DFT results

DFT (PBEsol) run on BaGe3Te4 [Pm], +0.75% biaxial strain in the (100) plane finished: energy relative to the unstrained cell = 0.683 meV/atom, mean in-plane stress, positive in tension = 0.481 GPa
rSCAN run on GeSi5 [C222, #21], +3% biaxial strain in the (001) plane finished: calculated smallest direct gap = 0.432 eV